Task: estimate the DFT (LDA) result for ordered Hf0.5Zr0.5Cl4 (space group P2, no. 3) (+2% biaxial strain in the (100) plane) (remark: doubtful).
Answer: hole conductivity effective mass (directional harmonic mean) 2.012 m_0

Task: estimate the DFT-PBEsol result for alpha-trisilicon tetranitride (-1% uniaxial strain along [11-20]) (remark: doubtful).
Answer: hole conductivity effective mass (directional harmonic mean) 1.384 m_0

Task: estimate the DFT-PBE result for HfSi3O8 (space group C2) (+0.8% uniaxial strain along [001]) (remark: doubtful).
Answer: hole conductivity effective mass (directional harmonic mean) 2.148 m_0

Task: estimate the DFT-PBE result for Ga2Al5BN8 (space group P3m1).
Answer: hole conductivity effective mass (directional harmonic mean) 0.727 m_0

Q: What does DFT (LDA) give for tetragonal bismuth(III) oxybromide (+1.6% biaxial strain in the (001) plane)?
A: The hole conductivity effective mass (directional harmonic mean) is 1.206 m_0.

Task: estimate the optB88-vdW result for a 2D sheet of copper aluminium ditelluride (CuAlTe2) (+3% uniaxial strain in its plane, at right angles to a shortest lattice vector).
Answer: hole conductivity effective mass (directional harmonic mean) 0.412 m_0, total energy per atom referenced to zero strain 5.677 meV per atom and σ2D (uniaxial, tensile positive) 1.490 N/m

Task: estimate the DFT-PBEsol result for ordered Ge0.2Si0.8C (space group R3m, no. 160) (on the lattice of SnSi4C5).
Answer: hole conductivity effective mass (directional harmonic mean) 0.552 m_0

Task: estimate the DFT-r2SCAN result for YNbO4 (space group P-4m2).
Answer: hole conductivity effective mass (directional harmonic mean) 1.370 m_0

Q: What does DFT-PBE give for cadmium metastannate (CdSnO3) (space group C2/m, no. 12) (+2.4% uniaxial strain along [010])?
A: The hole conductivity effective mass (directional harmonic mean) is 2.415 m_0, the total energy per atom referenced to zero strain is 4.064 meV per atom and the longitudinal stress in uniaxial tension (+) or compression (−) is 3.758 GPa.

Task: estimate the r2SCAN+D3(BJ) result for CaPbF4 (space group P4/nmm, no. 129).
Answer: hole conductivity effective mass (directional harmonic mean) 2.460 m_0

Task: estimate the LAK result for ditantalum pentoxide (Ta2O5) (space group Pmmn, no. 59) (on the lattice of V2O5).
Answer: hole conductivity effective mass (directional harmonic mean) 1.790 m_0

Task: estimate the RPBE result for YScInN3 (space group P3m1, no. 156) (remark: doubtful).
Answer: hole conductivity effective mass (directional harmonic mean) 0.434 m_0

Q: What does DFT-PBEsol give for Cs2LiInCl6 (space group P4/mmm, no. 123) (-0.8% biaxial strain in the (001) plane)?
A: The hole conductivity effective mass (directional harmonic mean) is 1.665 m_0, the total energy per atom referenced to zero strain is 0.942 meV per atom and the direction-averaged in-plane stress σip (positive for tension) is -0.517 GPa.

Q: What does DFT-PBEsol give for indium orthoarsenate (InAsO4) (space group P3_121, no. 152) (remark: doubtful)?
A: The hole conductivity effective mass (directional harmonic mean) is 5.369 m_0.

Q: What does DFT-PBE give for SnCSi2O8 (space group C2) (remark: doubtful)?
A: The hole conductivity effective mass (directional harmonic mean) is 3.634 m_0.

Task: estimate the WC result for NaNS2 (space group Imm2, no. 44).
Answer: hole conductivity effective mass (directional harmonic mean) 2.540 m_0